Calculated properties

1. Nb2CN in Pmmn, (010) surface, 4.4 Å film: PBE (remark: doubtful: it includes the strain energy of another functional's geometry) γ_surf 1.28 J/m²